| Crystal | Symmetry | Case | Functional | Remark | Result | experiment |
|---|---|---|---|---|---|---|
| Li2CdSiS4 | I-4 | -2% strain applied along the [001] axis | GGA-PBE | - | lattice constant a 5.698 Å; lattice constant c 10.44 Å; density 2.769 g/cm³; mean distance to the nearest neighbour 2.279 Å; shortest distance from S to its first shell of neighbours 2.148 Å; longest distance from S to its first shell of neighbours 2.547 Å | unstrained Li2CdSiS4 (orthorhombic, Pmn21): density = 2.88 g/cm³ (X-ray density) |
| MoReS4 | - | sheet | GGA-PBE | - | lattice constant a 3.139 Å; lattice constant b 5.558 Å; mean distance to the nearest neighbour 2.396 Å; height between the outermost atoms 3.273 Å | - |
| VNbSe4 | P21/c | spins alternating (001) planes | GGA-PBEsol | - | lattice constant a 6.493 Å; lattice constant b 6.380 Å; lattice constant c 6.497 Å; density 6.416 g/cm³; mean distance to the nearest neighbour 2.475 Å | - |
| HfSnS2Se2 | Pm | under 2 GPa | PBE+D3(BJ) | - | lattice constant a 5.724 Å; lattice constant b 3.669 Å; lattice constant c 6.443 Å; density 6.375 g/cm³; mean distance to the nearest neighbour 2.578 Å; shortest distance from Se to its first shell of neighbours 2.668 Å | - |
| La4N3F3 | P2/m | ε_biax = -4.5% in the (001) plane | GGA-PBE | - | lattice constant a 6.201 Å; lattice constant b 3.749 Å; lattice constant c 7.557 Å; density 6.199 g/cm³; mean distance to the nearest neighbour 2.425 Å; shortest distance from La to its first shell of neighbours 2.277 Å | - |
| 3R-WSe2 | - | under 3 GPa | PBE+D3(BJ) | - | lattice constant a 3.254 Å; lattice constant c 18.53 Å; density 10.02 g/cm³; mean distance to the nearest neighbour 2.523 Å; shortest distance from Se to its first shell of neighbours 2.522 Å; longest distance from Se to its first shell of neighbours 2.524 Å | WSe2 (hexagonal, P63/mmc) at ambient pressure: density = 9 g/cm³ |
| PtNiSi2 | Pmn21 | - | GGA-PBEsol | - | lattice constant a 3.499 Å; lattice constant b 5.341 Å; lattice constant c 5.755 Å; density 9.572 g/cm³; mean distance to the nearest neighbour 2.345 Å; shortest distance from Si to its first shell of neighbours 2.341 Å | - |
| ZrTiSi2 | Pmc21 | - | LDA | - | lattice constant a 3.678 Å; lattice constant b 5.111 Å; lattice constant c 6.699 Å; density 5.150 g/cm³; mean distance to the nearest neighbour 2.515 Å; shortest distance from Zr to its first shell of neighbours 2.614 Å | - |
| HfSeTe | P3m1 | - | PBE+D3(BJ) | - | lattice constant a 3.796 Å; lattice constant c 19.13 Å; density 8.036 g/cm³; mean distance to the nearest neighbour 2.732 Å | - |
| AuCuSn2 | Pmma | +1.5% strain applied along the [010] axis | GGA-PBE | - | lattice constant a 5.443 Å; lattice constant b 4.286 Å; lattice constant c 7.464 Å; density 9.497 g/cm³; mean distance to the nearest neighbour 2.724 Å; shortest distance from Au to its first shell of neighbours 2.721 Å | - |
| Ga5PAs2Sb2 | R3m | at 1.5 GPa | GGA-PBE | - | lattice constant a 4.127 Å; lattice constant c 50.66 Å; density 5.154 g/cm³; mean distance to the nearest neighbour 2.476 Å; shortest distance from As to its first shell of neighbours 2.461 Å; longest distance from As to its first shell of neighbours 2.510 Å | - |
| L12 FePt3 | Pm-3m | - | GGA-PBEsol | not the ground state | lattice constant a 3.856 Å; density 18.57 g/cm³; mean distance to the nearest neighbour 2.727 Å | a = 3.871 Å (L1_2), density = 18.41 g/cm³ (isoferroplatinum, calculated from X-ray cell) |